Calculated properties

r2SCAN predicts that Al₂Ti₃Si₂O₁₃ in P31m, no. 157 has a maximum electromechanical coupling coefficient k_t² of 2.0 %, a highest longitudinal piezoelectric charge constant of 5.0 pC/N, a maximum longitudinal piezoelectric stress coefficient of 0.83 C/m², a largest transverse piezoelectric stress coefficient e31,f of a film clamped in plane of 0.76 C/m², a maximum piezoelectric voltage constant g_33 of 38.9 mV m/N and a max. harvester FoM e31,f²/ε of 3.9 GPa.
a symmetry test for piezoelectricity predicts that 12H AlON polytypoid (Al₆O₃N₄) in P6₃/mmc, no. 194 has a maximum electromechanical coupling coefficient k_t² of 0.0 %, a highest longitudinal piezoelectric charge constant of 0.0 pC/N, an unsigned longitudinal piezoelectric modulus d in the c direction of 0.0 pC/N, a maximum longitudinal piezoelectric stress coefficient of 0.00 C/m², a largest transverse piezoelectric stress coefficient e31,f of a film clamped in plane of 0.00 C/m² and a maximum piezoelectric voltage constant g_33 of 0.0 mV m/N.
r2SCAN gives layered perovskite strontium pyroniobate in Cmc2₁, no. 36 a maximum electromechanical coupling coefficient k_t² of 12.5 %, a highest longitudinal piezoelectric charge constant of 24.3 pC/N, a maximum longitudinal piezoelectric stress coefficient of 2.91 C/m², a largest transverse piezoelectric stress coefficient e31,f of a film clamped in plane of 2.76 C/m², a maximum piezoelectric voltage constant g_33 of 61.7 mV m/N and a max. harvester FoM e31,f²/ε of 21.4 GPa.
r2SCAN predicts that LiMgGeSi2N5 in P21 has a maximum electromechanical coupling coefficient k_t² of 5.3 %, a highest longitudinal piezoelectric charge constant of 4.7 pC/N, a maximum longitudinal piezoelectric stress coefficient of 1.23 C/m², a largest transverse piezoelectric stress coefficient e31,f of a film clamped in plane of 0.76 C/m², a maximum piezoelectric voltage constant g_33 of 52.0 mV m/N and a max. harvester FoM e31,f²/ε of 6.6 GPa.